Simulation summary

We ran transition-state theory with Eckart tunneling on ωB97M-V//ωB97X-D3(BJ) on the gas-phase protolysis Ru(Me-amd)2(CO)2 + N2H4 → Ru(Me-amd)(NH2NH)(CO)2 + HMe-amd (HMe-amd: N,N'-dimethylacetamidine, Me-amd: N,N'-dimethylacetamidinate) (remark: this method missed its lab check on rates; overstated, as the saddle lies below the reactants) and found that its log10 of the rate constant in cm³ molecule⁻¹ s⁻¹ (100 °C, high-pressure limit) is -16.5, its log10 of the rate constant in cm³ molecule⁻¹ s⁻¹ (200 °C, high-pressure limit) is -14.7, its log10 of the rate constant in cm³ molecule⁻¹ s⁻¹ (300 °C, high-pressure limit) is -14.1 and its log10 of the rate constant in cm³ molecule⁻¹ s⁻¹ (400 °C, high-pressure limit) is -14.1.
We ran transition-state theory with Eckart tunneling on PBE0-D3(BJ)//ωB97X-D3(BJ) on the gas-phase oxidative addition of SiH$_2$Cl$_2$ to (acetylacetonato)(1,5-cyclooctadiene)rhodium, giving Rh(SiH$_2$Cl)(acac)(cod)Cl (acac: acetylacetonate, cod: 1,5-cyclooctadiene) (remark: the same calculation in ωB97M-V missed its lab check on rates; a lower saddle may exist; may be far slower at low pressure) and found that its log10 of the rate constant in cm³ molecule⁻¹ s⁻¹ (100 °C, high-pressure limit) is -24.8, its log10 of the rate constant in cm³ molecule⁻¹ s⁻¹ (200 °C, high-pressure limit) is -22.9, its log10 of the rate constant in cm³ molecule⁻¹ s⁻¹ (300 °C, high-pressure limit) is -21.7 and its log10 of the rate constant in cm³ molecule⁻¹ s⁻¹ (400 °C, high-pressure limit) is -20.7.
When the gas-phase formation of SiF$_3$OOH and HF from SiF$_4$ and H$_2$O$_2$ by protonolysis is calculated with transition-state theory with Eckart tunneling on ωB97M-V//ωB97X-D3(BJ) (remark: this method missed its lab check on rates), the log10 of the rate constant in cm³ molecule⁻¹ s⁻¹ (100 °C, high-pressure limit) is -29.4, the log10 of the rate constant in cm³ molecule⁻¹ s⁻¹ (200 °C, high-pressure limit) is -26.0, the log10 of the rate constant in cm³ molecule⁻¹ s⁻¹ (300 °C, high-pressure limit) is -23.8 and the log10 of the rate constant in cm³ molecule⁻¹ s⁻¹ (400 °C, high-pressure limit) is -22.2.
When the gas-phase formation of BBr(NH$_2$)$_2$ and HBr from BBr$_2$NH$_2$ and NH$_3$ by protonolysis is calculated with transition-state theory with Eckart tunneling on PBE0-D3(BJ)//ωB97X-D3(BJ) (remark: the same calculation in ωB97M-V missed its lab check on rates), the log10 of the rate constant in cm³ molecule⁻¹ s⁻¹ (100 °C, high-pressure limit) is -14.3, the log10 of the rate constant in cm³ molecule⁻¹ s⁻¹ (200 °C, high-pressure limit) is -14.0, the log10 of the rate constant in cm³ molecule⁻¹ s⁻¹ (300 °C, high-pressure limit) is -13.9 and the log10 of the rate constant in cm³ molecule⁻¹ s⁻¹ (400 °C, high-pressure limit) is -13.7.